| compound | space group | case | method | remark | result |
|---|---|---|---|---|---|
| Sn5S7Se3 | Cm | - | optB88-vdW | doubtful | hole effective mass mh* harmonically averaged over directions 0.874 m_e |
| SnPtS4 | P-3m1 | Sb substituting for Sn, under +2% of biaxial strain in the (0001) plane, 1 in 4 | PET-OMAD-S+D3(BJ) (machine-learned potential) | doubtful: it relaxed to a cell whose proportions differ from the given one's by over 8% | energy of substitution 0.9 eV |
| cubic potassium borohydride(110) | F-43m | d_slab = 9.5 Å | HSE06+D3(BJ) | - | ionisation energy 7.4 eV |
| BaCu(10-10) | P63/mmc | d_slab = 11.7 Å | DFT-LDA | - | mean density of states in a window of roughly ±0.2 eV centred on EF 0.650 states/eV per atom |
| VSe | P63/mmc | (10-10) surface, 6.3 Å film | GGA-PBE | doubtful: it includes the strain energy of another functional's geometry | surface formation energy 0.7 J m⁻² |
| TiCrC2 | R-3m | - | PET-OMat-S (machine-learned potential) | - | cell volume per atom 9 Å³ per atom |
| Al2Si2O7(001) | C2/c | d_slab = 13.2 Å | optB88-vdW | - | electron affinity 2.2 eV |
| SiGe(0001) | R-3m | slab thickness 19.2 Å, H-passivated | GGA-PBEsol | - | ionisation energy 4.5 eV |
| In2GaP3 | P3m1 | neutral In-on-Ga antisite (site 2 of 2), 36-atom cell, from the pure elements | GGA-PBEsol | - | formation enthalpy 0.2 eV |
| ScBiSb2Se3Te3 | Pm | - | GGA-PBE | doubtful | CBM effective mass 0.40 m_e |
| Ga2SeS | - | neutral S vacancy in a sheet, 32-atom cell, from the pure elements | PBE+D3 | doubtful: it includes the strain energy of another functional's geometry | formation enthalpy 2.9 eV |
| Sn2S3Se | Pmc21 | free-standing 2D crystal, thickness 1 layer | DFT-LDA | doubtful | ionisation energy 6.4 eV |
| WIr3O8 | Immm | neutral oxygen-site vacancy (VO) (site 3 of 3), 24-atom simulation cell | TPSS | - | mean density of states in a window of roughly ±0.4 eV centred on EF 0.476 states/eV per atom |
| PtCdPb | F-43m | - | GGA-PBEsol | - | ΔHf -0.2 eV atom⁻¹ |
| RuAl2 | P4/mmm | neutral ruthenium self-interstitial (Ru_i), 24-atom simulation cell | GGA-PBEsol | - | mean density of states in a window of roughly ±0.4 eV centred on EF 0.406 states/eV per atom |
| Cu3Au-type CdPt3(111) | - | d_slab = 9.2 Å | SevenNet-l3i5 (machine-learned potential) | - | surface formation energy 1.3 J m⁻² |
| TiFeCo2 | Fm-3m | - | GGA-PBE | doubtful: it includes the strain energy of another functional's geometry | ΔE_mix vs. Pm-3m TiCo and Pm-3m FeCo -101.0 meV per atom |
| Ag2CuSn(100) | Pmn21 | d_slab = 4.6 Å | DFT-LDA | - | electron work function 4.8 eV |
| LuCuS2(11-20) | P3m1 | d_slab = 5.7 Å | GGA-PBE | doubtful: it includes the strain energy of another functional's geometry | surface formation energy 0.8 J m⁻² |
| YTiAl2O6 | R3 | - | DFT-LDA | - | largest atomic spin magnetic moment 0.575 Bohr magnetons |
| PtSeTe(11-20) | P3m1 | d_slab = 3.9 Å | GGA-PBEsol | - | electron affinity 4.1 eV |
| Al2AsSb(11-20) | R3m | d_slab = 12.7 Å | LAK | doubtful: it includes the strain energy of another functional's geometry | surface formation energy 0.7 J m⁻² |
| eta-AuSn4 | Ccce | platinum on the gold site (PtAu), 25% Pt doping | GGA-PBEsol | - | mean density of states in a window of roughly ±0.4 eV centred on EF 0.409 states/eV per atom |
| BaMg2P2(11-20) | P-3m1 | d_slab = 6.6 Å | GGA-PBE | - | average nearest-neighbor distance 2.694 Å; film thickness (nucleus to nucleus) 4.566 Å; smallest interatomic separation 2.533 Å |